Relaxed structures from a DFT study of interstitial H near the interface of SiO2 on the polar faces of GaN

They can include metastable forms and reference structures, such as a clean host or a free molecule. Learned potentials proposed many of the starting structures, and made any amorphous part.

A periodic cell (Ga79H7N75O73Si33, net moment 1 μB), relaxed in HSE06:
267
Lattice="11.4786 0 0 -0.4415 11.4701 0 0.483 -0.349 25.1699" pbc="T T T"
N 2.303 8.9 0.436
N 8.46 7.261 0.509
N 4.598 11.168 0.6
N 9.383 4.238 0.698
N 6.25 4.935 0.738
N 3.226 5.786 0.716
N 0.119 6.531 0.721
N 5.414 8.067 0.688
N 1.895 0.514 0.848
N 1.015 3.525 0.849
N 10.715 9.62 0.822
N 7.725 10.404 0.838
N 10.317 1.243 0.903
N 7.201 1.98 0.89
N 4.115 2.778 0.96
Ga 4.076 9.403 1.213
Ga 3.727 0.939 1.344
Ga 8.015 5.487 1.26
Ga 1.882 7.114 1.261
Ga 10.258 7.792 1.251
Ga 7.201 8.602 1.323
Ga 1.033 10.143 1.317
Ga 6.763 0.168 1.375
Ga 8.98 2.488 1.431
Ga 2.768 4.051 1.437
Ga 11.124 4.792 1.363
Ga 5.001 6.256 1.366
Ga 0.568 1.76 1.492
Ga 5.885 3.242 1.517
Ga 9.458 10.944 1.484
N 8.067 5.555 3.249
N 1.905 7.105 3.238
N 10.257 7.836 3.236
N 4.098 9.376 3.211
N 6.76 0.181 3.333
N 3.69 0.951 3.321
N 11.152 4.784 3.318
N 4.993 6.315 3.306
N 7.197 8.595 3.271
N 1.031 10.128 3.275
N 0.591 1.741 3.41
N 8.959 2.501 3.38
N 5.88 3.252 3.428
N 2.775 4.04 3.369
N 9.424 10.906 3.405
Ga 1.922 0.44 3.946
Ga 3.222 5.837 3.943
Ga 0.128 6.585 3.893
Ga 8.514 7.321 3.929
Ga 5.421 8.108 3.913
Ga 2.357 8.87 3.922
Ga 10.747 9.601 3.935
Ga 4.554 11.137 3.946
Ga 10.296 1.232 4.007
Ga 7.201 1.96 3.999
Ga 4.097 2.74 3.988
Ga 1.005 3.537 3.993
Ga 9.382 4.301 3.96
Ga 6.325 5.058 3.972
Ga 7.642 10.375 3.957
N 1.913 0.449 5.896
N 10.299 1.23 5.95
N 7.193 1.978 5.935
N 4.103 2.757 5.935
N 1.009 3.531 5.928
N 9.386 4.308 5.911
N 6.319 5.066 5.919
N 3.238 5.838 5.889
N 0.139 6.589 5.86
N 8.518 7.338 5.889
N 5.439 8.11 5.882
N 2.364 8.878 5.881
N 10.757 9.621 5.884
N 7.644 10.385 5.907
N 4.56 11.148 5.908
Ga 3.672 0.957 6.528
Ga 0.606 1.73 6.541
Ga 8.957 2.514 6.53
Ga 5.883 3.28 6.547
Ga 2.778 4.061 6.522
Ga 11.159 4.814 6.526
Ga 1.903 7.097 6.518
Ga 10.286 7.851 6.527
Ga 1.034 10.143 6.535
Ga 9.421 10.889 6.521
Ga 6.771 0.191 6.553
Ga 8.069 5.574 6.587
Ga 4.999 6.335 6.561
Ga 7.201 8.61 6.555
Ga 4.125 9.369 6.556
N 6.784 0.205 8.507
N 3.676 0.972 8.477
N 0.627 1.728 8.504
N 8.947 2.513 8.461
N 5.884 3.294 8.497
N 2.767 4.081 8.455
N 11.159 4.809 8.474
N 5.009 6.333 8.527
N 1.909 7.101 8.459
N 10.28 7.87 8.469
N 7.209 8.621 8.514
N 4.142 9.373 8.529
N 1.049 10.159 8.492
N 9.436 10.894 8.46
N 8.06 5.572 8.551
Ga 10.284 1.233 9.014
Ga 4.087 2.796 9.034
Ga 7.194 2.005 9.133
Ga 1.021 3.547 9.084
Ga 9.396 4.277 9.118
Ga 0.136 6.612 9.091
Ga 2.344 8.863 9.12
Ga 10.766 9.635 9.141
Ga 7.687 10.402 9.15
Ga 4.569 11.192 9.098
Ga 1.949 0.444 9.165
Ga 6.295 5.054 9.235
Ga 3.231 5.843 9.158
Ga 8.536 7.361 9.19
Ga 5.478 8.088 9.193
N 10.289 1.265 10.917
N 4.04 2.834 10.917
N 0.123 6.617 11.003
N 7.168 2.009 11.091
N 0.98 3.526 11.066
N 9.401 4.245 11.062
N 3.239 5.84 11.086
N 8.516 7.36 11.133
N 2.373 8.881 11.069
N 10.822 9.647 11.072
N 7.748 10.433 11.092
N 4.554 11.215 11.069
N 5.476 8.111 11.214
N 1.98 0.479 11.252
N 6.27 5.029 11.269
Ga 4.131 9.412 11.447
Ga 0.548 1.711 11.452
Ga 11.153 4.851 11.539
Ga 6.813 0.205 11.698
Ga 3.792 1.119 11.707
Ga 8.961 2.458 11.713
Ga 5.765 3.185 11.703
Ga 2.76 4.067 11.736
Ga 8.097 5.552 11.721
Ga 9.549 10.959 11.66
Ga 1.888 7.086 11.798
Ga 10.314 7.883 11.81
Ga 4.927 6.33 11.948
Ga 7.272 8.678 11.858
Ga 1.062 10.11 11.871
O 4.87 2.071 13.172
O 10.767 0.035 13.263
H 2.672 3.935 13.26
H 10.357 7.947 13.348
O 6.559 -0.173 13.42
O 8.979 1.947 13.456
O 8.521 5.322 13.462
O 11.175 5.264 13.471
O 1.403 9.699 13.603
O 7.319 8.955 13.659
H 0.494 5.726 13.778
O 4.737 6.301 13.78
Si 9.757 0.796 14.29
Si 9.767 5.321 14.417
Si 6.958 10.345 14.406
Si 4.919 2.39 14.786
O 6.082 3.54 14.899
O 3.058 7.99 14.858
Si 2.289 9.42 14.898
O 3.438 10.572 14.936
O 8.302 11.142 14.885
Si 3.846 6.597 15.093
O 3.459 2.908 15.262
O 9.895 3.999 15.282
O 2.676 5.438 15.267
O 9.819 6.61 15.387
O 10.606 1.486 15.498
O 5.305 1.136 15.711
O 5.959 10.165 15.686
O 0.891 3.43 15.764
Si 2.42 3.964 15.91
O 7.465 5.681 15.996
Si 4.614 11.02 15.958
Si 10.84 2.972 16.082
Si 6.798 4.188 16.205
O 1.445 9.47 16.26
O 4.707 6.671 16.51
Si 8.606 6.781 16.454
O 8.236 8.355 16.614
O 7.838 3.129 16.824
O 10.443 9.826 16.871
O 5.612 4.374 17.291
O 2.657 4.067 17.477
Si 0.443 9.54 17.494
Si 8.969 9.534 17.476
O 4.108 10.757 17.468
O 10.316 3.051 17.631
O 8.012 10.82 17.704
Si 5.239 5.854 17.837
O 9.12 6.322 17.912
Si 8.76 3.03 18.159
O 0.487 8.132 18.317
O 0.885 10.756 18.489
O 6.589 6.336 18.653
O 8.46 1.663 18.939
Si 2.72 4.802 18.893
O 4.051 5.735 18.922
Si 4.773 -0.252 19.002
Si 7.912 0.152 19.022
O 9.317 9.066 18.994
O 6.326 0.122 19.145
O 1.426 5.741 19.123
Si 8.105 5.854 19.086
O 8.322 4.244 19.156
O 3.937 1.112 19.266
Si 0.95 7.218 19.574
O 2.806 3.584 19.925
Si 1.123 -0.215 20.026
O 3.9 9.991 19.986
O 1.612 1.302 20.308
Si 3.072 2.039 20.281
O 2.23 7.925 20.259
Si 9.382 9.998 20.324
O 8.049 10.897 20.355
O 10.6 11.057 20.375
O 8.556 6.536 20.473
O 11.196 7.006 20.624
Si 2.777 9.291 20.928
O 1.533 10.318 21.02
Si 9.749 7.279 21.284
O 9.513 8.871 21.452
O 3.929 2.182 21.639
O 5.342 0.068 22.334
O 3.207 8.914 22.45
Si 4.823 1.508 22.787
O 9.64 6.738 22.828
O 5.725 8.999 23.408
O 6.033 2.287 23.536
O 4.925 4.525 23.498
O 11.07 4.625 23.544
O 1.098 7.695 23.539
O 9.792 2.271 23.617
O 8.363 4.437 23.635
O 2.336 5.098 23.56
O 1.128 1.223 23.738
O 6.976 6.608 23.661
O 7.793 -0.21 23.806
O 4.282 6.956 23.811
Si 2.282 8.733 23.788
O 8.333 8.677 23.814
Ga 5.608 10.739 23.774
O 9.914 10.694 23.824
O 3.703 1.085 23.948
Ga 0.765 5.935 23.932
Si 8.528 7.093 23.943
O 1.675 10.247 23.867
Si 9.796 3.808 24.045
Ga 6.603 4.042 23.953
Ga 10.862 0.933 24.099
Si 3.784 5.43 24.091
Si 5.74 7.603 24.091
Si 8.451 10.208 24.24
Si 2.323 0.322 24.262
H 7.661 1.597 25.036
H 1.508 3.125 24.997
H 11.143 9.389 24.977
H 4.67 2.448 25.115

A periodic cell (Ga158H13N150O146Si66, charge +1), relaxed in HSE06:
533
Lattice="11.0371 11.4701 0 -11.9201 11.4701 0 0.483 -0.349 25.1699" pbc="T T T"
N -9.176 8.862 0.446
N -3.024 7.216 0.523
N 2.301 8.861 0.452
N -3.461 18.69 0.516
N -6.886 11.128 0.615
N 4.593 11.128 0.617
N -2.099 4.195 0.715
N 3.224 5.746 0.723
N 0.117 6.49 0.732
N -6.07 8.025 0.7
N 5.412 8.028 0.697
N -2.538 15.667 0.707
N -5.672 16.364 0.748
N 2.782 17.215 0.725
N -0.323 17.963 0.729
N -0.771 9.575 0.837
N 5.804 16.362 0.759
N -1.211 21.048 0.837
N -1.166 1.202 0.92
N 1.008 3.481 0.861
N -3.76 10.365 0.858
N 7.719 10.367 0.861
N -10.03 11.943 0.856
N 1.445 11.94 0.866
N -1.609 12.671 0.915
N -4.723 13.409 0.904
N 6.754 13.408 0.915
N 0.569 14.95 0.86
N -7.81 14.204 0.971
N 3.669 14.203 0.979
Ga -7.407 9.362 1.223
Ga 4.072 9.363 1.224
Ga -3.468 5.444 1.274
Ga 1.879 7.074 1.27
Ga -1.227 7.747 1.261
Ga -4.283 8.559 1.333
Ga 7.198 8.561 1.331
Ga -10.449 10.101 1.321
Ga 1.025 10.1 1.328
Ga -3.907 16.916 1.264
Ga 1.44 18.545 1.269
Ga -1.664 19.22 1.259
Ga -2.503 2.444 1.448
Ga 2.763 4.008 1.438
Ga -0.358 4.75 1.373
Ga 4.999 6.217 1.371
Ga -5.163 11.597 1.389
Ga 6.314 11.597 1.397
Ga -8.202 12.366 1.357
Ga 3.276 12.365 1.36
Ga -2.944 13.916 1.439
Ga 2.322 15.477 1.442
Ga -0.797 16.222 1.367
Ga 4.555 17.685 1.378
Ga 0.563 1.715 1.505
Ga -2.025 10.901 1.498
Ga 9.455 10.902 1.502
Ga 0.119 13.186 1.506
Ga -6.041 14.669 1.524
Ga 5.437 14.668 1.538
N -7.386 9.328 3.223
N 4.092 9.33 3.226
N -0.333 4.734 3.331
N -3.42 5.505 3.265
N -6.491 6.266 3.32
N 4.989 6.27 3.313
N 1.898 7.06 3.252
N -1.229 7.787 3.25
N -4.289 8.545 3.285
N 7.192 8.549 3.285
N -10.456 10.082 3.286
N 1.021 10.08 3.288
N -5.167 11.602 3.349
N -8.241 12.371 3.337
N 3.238 12.372 3.342
N -0.772 16.205 3.325
N -3.859 16.979 3.257
N 1.459 18.527 3.253
N -1.667 19.258 3.25
N 0.584 1.689 3.427
N -2.526 2.448 3.401
N 2.767 3.99 3.373
N -2.061 10.857 3.422
N 9.419 10.858 3.427
N 6.312 11.603 3.359
N 0.142 13.159 3.425
N -2.967 13.92 3.392
N -6.049 14.674 3.437
N 2.326 15.459 3.375
N 5.429 14.672 3.451
Ga 3.218 5.786 3.94
Ga 0.12 6.536 3.901
Ga -2.972 7.27 3.939
Ga -6.064 8.059 3.923
Ga 5.415 8.063 3.919
Ga -9.128 8.825 3.928
Ga 2.349 8.828 3.93
Ga -0.737 9.551 3.947
Ga 2.776 17.251 3.949
Ga -0.319 18.004 3.901
Ga -3.411 18.742 3.934
Ga -1.177 21.022 3.947
Ga -1.188 1.182 4.029
Ga 1 3.485 3.998
Ga -2.106 4.25 3.969
Ga -5.162 5.008 3.985
Ga -3.842 10.325 3.969
Ga 7.638 10.327 3.974
Ga -6.933 11.088 3.955
Ga 4.544 11.091 3.963
Ga -10.008 11.858 3.964
Ga 1.47 11.858 3.965
Ga -1.631 12.651 4.022
Ga -4.727 13.381 4.004
Ga 6.752 13.382 4.018
Ga -7.833 14.161 3.993
Ga 3.643 14.161 4.006
Ga 0.56 14.955 3.997
Ga -2.544 15.722 3.96
Ga -5.602 16.48 3.972
N 1.002 3.472 5.935
N -2.107 4.247 5.923
N -5.169 5.008 5.934
N 3.235 5.778 5.886
N 0.131 6.534 5.875
N -2.97 7.28 5.904
N -6.049 8.055 5.896
N 5.432 8.062 5.896
N -9.122 8.833 5.891
N 2.355 8.837 5.893
N -0.728 9.564 5.9
N -3.839 10.326 5.925
N 7.644 10.332 5.935
N -6.927 11.094 5.92
N 4.551 11.098 5.931
N -10.021 11.861 5.923
N 1.457 11.858 5.92
N -4.74 13.392 5.941
N -7.833 14.171 5.943
N 0.562 14.939 5.929
N -2.544 15.723 5.912
N -5.609 16.482 5.922
N 2.792 17.239 5.896
N -0.309 17.999 5.876
N -3.409 18.755 5.902
N -1.17 21.035 5.905
N -1.185 1.171 5.981
N -1.629 12.64 5.97
N 6.742 13.393 5.958
N 3.642 14.171 5.958
Ga 2.766 4.007 6.53
Ga -0.332 4.748 6.517
Ga 1.909 7.048 6.496
Ga -1.207 7.799 6.532
Ga -2.061 10.826 6.537
Ga 9.423 10.829 6.549
Ga -8.257 12.371 6.537
Ga -2.975 13.928 6.528
Ga -6.053 14.694 6.54
Ga -0.766 16.207 6.523
Ga 1.471 18.513 6.499
Ga -1.641 19.265 6.528
Ga 0.6 1.68 6.565
Ga -3.422 5.514 6.595
Ga -6.491 6.277 6.569
Ga 4.991 6.281 6.555
Ga -4.287 8.551 6.565
Ga 7.195 8.555 6.561
Ga -7.36 9.315 6.566
Ga 4.115 9.318 6.564
Ga 1.018 10.088 6.568
Ga -5.158 11.604 6.557
Ga 6.32 11.607 6.566
Ga 3.211 12.372 6.55
Ga 0.157 13.149 6.56
Ga 8.507 13.926 6.55
Ga 5.422 14.693 6.557
Ga 2.314 15.472 6.554
Ga -3.861 16.985 6.58
Ga 0.582 21.554 6.56
N 1.933 7.053 8.427
N 1.495 18.516 8.429
N 0.619 1.68 8.543
N 2.748 4.027 8.469
N -0.34 4.736 8.461
N 5.003 6.282 8.523
N -1.215 7.806 8.487
N -4.275 8.557 8.532
N 7.209 8.561 8.539
N -7.343 9.316 8.543
N 4.132 9.319 8.546
N 1.02 10.095 8.548
N -2.04 10.815 8.487
N 9.445 10.82 8.51
N -5.146 11.611 8.514
N 6.333 11.611 8.528
N -8.257 12.378 8.49
N 3.203 12.377 8.503
N 0.172 13.141 8.52
N -2.991 13.928 8.457
N 8.498 13.916 8.489
N -6.063 14.705 8.49
N 5.414 14.698 8.509
N 2.284 15.483 8.497
N -0.771 16.186 8.469
N 4.555 17.743 8.534
N -1.645 19.269 8.486
N 0.586 21.562 8.537
N -3.437 5.506 8.564
N -3.879 16.983 8.551
Ga 0.161 6.538 8.993
Ga -1.645 12.645 9.002
Ga 9.839 12.641 9.045
Ga -7.855 14.205 9.04
Ga -0.27 17.986 8.991
Ga 1.002 3.51 9.115
Ga -2.097 4.221 9.134
Ga 2.336 8.802 9.135
Ga -6.918 11.133 9.109
Ga 4.548 11.14 9.105
Ga -4.747 13.42 9.113
Ga 6.731 13.42 9.135
Ga 3.615 14.202 9.057
Ga -2.537 15.691 9.114
Ga 1.903 20.265 9.13
Ga 3.229 5.788 9.156
Ga -2.962 7.286 9.193
Ga -6.01 8.025 9.2
Ga 5.464 8.032 9.18
Ga -0.73 9.551 9.196
Ga -3.798 10.342 9.154
Ga 7.682 10.347 9.155
Ga -9.98 11.855 9.182
Ga 1.468 11.867 9.22
Ga 0.543 14.93 9.179
Ga -5.649 16.459 9.221
Ga 5.828 16.457 9.239
Ga 2.782 17.244 9.173
Ga -3.392 18.752 9.17
Ga -1.157 21.014 9.195
N 0.225 6.546 10.862
N -1.681 12.658 10.879
N -7.918 14.237 10.925
N 3.556 14.232 10.943
N -0.206 17.977 10.861
N 9.855 12.647 10.961
N 0.944 3.513 11.126
N -2.105 4.191 11.08
N 3.249 5.792 11.08
N -9.098 8.807 11.078
N 2.383 8.809 11.088
N -3.731 10.371 11.102
N 7.748 10.369 11.121
N -6.935 11.153 11.091
N 4.535 11.163 11.08
N -4.788 13.429 11.062
N 6.702 13.417 11.092
N -2.555 15.68 11.054
N 2.795 17.239 11.097
N -2.964 7.269 11.173
N -5.988 8.052 11.222
N 5.493 8.066 11.23
N -0.689 9.496 11.235
N 0.464 14.898 11.206
N -5.699 16.434 11.238
N -3.394 18.745 11.174
N -1.11 20.946 11.213
N -9.961 11.885 11.268
N 1.49 11.874 11.286
N 5.782 16.424 11.255
Ga 0.556 1.686 11.449
Ga -7.343 9.344 11.456
Ga 4.131 9.361 11.457
Ga -0.369 4.872 11.589
Ga -2.992 13.885 11.639
Ga -0.808 16.307 11.599
Ga -1.54 19.07 11.633
Ga -1.131 7.613 11.662
Ga -1.939 10.915 11.664
Ga 9.553 10.877 11.716
Ga -5.112 11.63 11.679
Ga 6.348 11.629 11.684
Ga -8.142 12.528 11.726
Ga 3.302 12.521 11.717
Ga -0.005 13.044 11.695
Ga 8.502 13.874 11.698
Ga -6.188 14.592 11.701
Ga 5.286 14.589 11.717
Ga -3.894 16.908 11.74
Ga 2.754 4.029 11.755
Ga -3.452 5.449 11.765
Ga 1.903 7.01 11.771
Ga 7.273 8.62 11.759
Ga 2.282 15.473 11.781
Ga 1.466 18.475 11.774
Ga -4.203 8.625 11.875
Ga 1.088 10.032 11.914
Ga 0.657 21.505 11.907
Ga 4.921 6.27 11.954
Ga 4.477 17.742 11.963
O -0.849 6.037 13.056
O -1.297 17.504 13.06
O -0.965 11.821 13.171
O -7.047 13.522 13.188
O 4.446 13.485 13.197
H 2.725 3.935 13.283
H 1.7 6.902 13.284
H 2.305 15.404 13.31
H 1.23 18.414 13.285
O 6.081 11.054 13.365
O -5.277 11.325 13.421
O 10.216 11.395 13.357
O 8.414 13.343 13.427
O -2.964 13.503 13.409
O -3.759 16.808 13.536
O -3.292 5.289 13.551
O -9.988 9.757 13.643
O -4.064 8.968 13.662
O 1.397 9.685 13.66
O 4.797 6.407 13.781
O 7.454 8.951 13.766
O 4.332 17.87 13.788
Si -1.873 5.551 14.238
Si -2.101 12.426 14.233
Si -2.344 17.063 14.232
H 8.028 8.366 14.281
Si 9.26 12.296 14.308
Si -4.407 10.381 14.382
Si 6.921 10.411 14.536
O -2.99 11.157 14.723
Si -6.983 13.874 14.799
Si 4.48 13.867 14.802
O -1.346 4.198 14.923
O 3.15 8.067 14.935
O -5.871 15.072 14.892
O 5.586 15.066 14.888
Si 2.295 9.441 14.957
Si -9.119 9.474 14.954
O -7.943 10.6 14.982
O 3.391 10.651 15.006
O 8.225 11.219 14.995
O -1.827 15.787 15.045
O 2.67 19.515 14.966
Si 3.912 6.652 15.115
Si 3.475 18.126 15.134
O -2.421 18.369 15.213
O 2.802 5.461 15.283
O -1.863 6.774 15.295
O 3.028 14.343 15.319
O -8.432 14.371 15.308
O 2.38 16.921 15.321
O -0.91 1.63 15.412
O -1.353 13.184 15.446
O 0.962 3.462 15.671
O 5.9 10.143 15.743
O -5.374 10.246 15.687
O -6.528 12.647 15.726
O 4.942 12.614 15.71
O 0.506 14.996 15.681
Si -0.606 3.149 15.901
Si 2.467 4.004 15.909
Si 2.032 15.47 15.932
O -4.122 5.79 16.035
Si -6.747 11.057 15.979
Si 4.575 11.064 16.022
Si -1.053 14.693 15.953
O -4.546 17.237 16.052
Si -5.157 15.715 16.197
Si 6.311 15.742 16.175
O 1.443 9.473 16.309
O 1.016 21.044 16.278
Si -2.977 6.893 16.448
O -6.701 6.745 16.547
O 4.78 6.728 16.526
Si -3.431 18.354 16.478
O -3.322 8.467 16.664
O 8.124 8.464 16.678
O -4.036 14.697 16.738
O 7.431 14.713 16.703
O -1.036 9.842 16.893
O -1.495 21.293 16.86
O -6.309 15.864 17.325
O 5.16 15.871 17.308
O -1.157 3.282 17.436
O 2.607 4.121 17.489
Si -2.515 9.601 17.512
Si 0.434 9.553 17.538
Si 8.962 9.601 17.521
O -7.225 10.779 17.494
O 4.12 10.826 17.539
O -1.586 14.79 17.494
O 2.171 15.538 17.516
Si -0.005 21.047 17.499
O -3.426 10.922 17.706
O 8.021 10.896 17.715
Si 5.258 5.892 17.857
O -2.384 6.42 17.873
Si 4.811 17.361 17.865
O -2.795 17.888 17.876
Si -2.678 3.147 18.037
Si -3.11 14.62 18.075
O 0.054 19.625 18.294
O 0.475 8.145 18.352
O -10.64 10.788 18.511
O 0.878 10.771 18.529
O -4.891 6.369 18.7
O 6.604 6.391 18.67
O 8.107 13.233 18.812
Si 2.73 4.841 18.91
O 4.053 5.788 18.917
O -3.344 13.239 18.855
Si 2.274 16.304 18.918
O 3.599 17.242 18.92
O -2.168 9.14 19.028
O 9.335 9.157 19.032
Si -7.058 11.268 19.028
Si -3.938 11.747 19.02
Si 7.519 11.746 19.015
O -3.126 4.306 19.084
Si -3.356 5.914 19.07
Si 4.383 11.286 19.072
O -3.576 15.79 19.106
Si -3.791 17.395 19.075
O 1.445 5.776 19.203
O -5.525 11.738 19.181
O 5.931 11.716 19.163
O 0.988 17.253 19.166
O -7.961 12.593 19.267
O 3.519 12.627 19.335
Si 0.969 7.263 19.619
Si 0.528 18.748 19.577
O 2.878 3.617 19.929
O -7.477 10.023 20.003
O 3.99 10.029 20.035
O 2.392 15.105 19.973
Si -10.764 11.304 20.05
Si 0.714 11.295 20.063
O 1.814 19.478 20.221
O 1.626 1.364 20.287
O 2.252 8.004 20.259
O 1.164 12.831 20.308
Si -8.816 13.535 20.279
Si 2.63 13.556 20.328
Si -2.084 10.055 20.369
Si 9.4 10.081 20.373
O -3.364 11.032 20.361
O 8.111 11.046 20.356
O -2.884 6.561 20.463
O -0.824 11.056 20.467
O 10.657 11.083 20.478
O -3.328 18.064 20.456
O -0.705 18.587 20.639
O -0.258 7.081 20.679
Si -8.634 9.341 20.925
Si 2.834 9.342 20.956
O -9.841 10.41 21.02
O 1.632 10.415 21.051
Si -1.726 7.318 21.307
Si -2.161 18.814 21.298
O -2.015 8.903 21.481
O -2.456 20.397 21.483
O -7.974 13.642 21.65
O 3.461 13.665 21.706
O -6.577 11.513 22.35
O 4.907 11.532 22.345
O -8.253 8.908 22.448
O 3.226 8.92 22.478
O -1.841 6.736 22.836
Si -7.098 12.953 22.801
Si 4.37 12.958 22.821
O -2.276 18.221 22.823
O -5.76 8.966 23.424
O 5.722 8.971 23.42
O 4.931 4.501 23.501
O 1.12 7.648 23.54
O 4.493 15.98 23.501
O 0.682 19.122 23.531
O -1.695 2.236 23.634
O -0.417 4.595 23.559
O 2.336 5.051 23.571
O -5.89 13.726 23.561
O -2.128 13.71 23.625
O 5.576 13.73 23.585
O -3.554 15.888 23.646
O -0.86 16.076 23.551
O 1.894 16.519 23.573
O 1.119 1.182 23.749
O -3.116 4.415 23.655
O -4.512 6.57 23.671
O 6.972 6.575 23.664
O 4.274 6.927 23.821
O -3.165 8.638 23.846
O 8.315 8.643 23.845
Si 2.288 8.698 23.801
Ga -5.877 10.707 23.788
O -1.572 10.655 23.844
Ga 5.6 10.712 23.784
O 9.906 10.656 23.848
O -4.133 11.225 23.826
O 7.345 11.228 23.828
O 0.682 12.654 23.754
O 3.824 18.401 23.824
Si 1.857 20.168 23.782
Ga 0.769 5.895 23.94
O -9.804 10.206 23.875
O 1.648 10.199 23.893
Ga 0.33 17.371 23.937
Si -3.395 18.529 23.948
Si -2.959 7.053 23.956
O -8.227 12.525 23.953
O 3.259 12.494 23.976
Ga -5.316 15.482 23.962
Ga 6.16 15.486 23.975
Ga -0.625 0.897 24.114
Si -1.686 3.774 24.061
Si 3.783 5.396 24.096
Si -5.747 7.567 24.102
Si 5.737 7.571 24.097
Ga -1.065 12.365 24.109
Si -2.124 15.247 24.053
Si 3.34 16.866 24.098
Si -3.035 10.17 24.261
Si 8.442 10.174 24.264
Si 1.871 11.745 24.28
Si -9.602 11.754 24.267
H 1.499 3.076 25.009
H -0.342 9.347 24.992
H -4.266 13.023 25.05
H 1.062 14.545 25.008
H -0.785 20.821 24.992
H 7.21 13.025 25.06
H -7.251 13.869 25.127
H 4.241 13.871 25.136
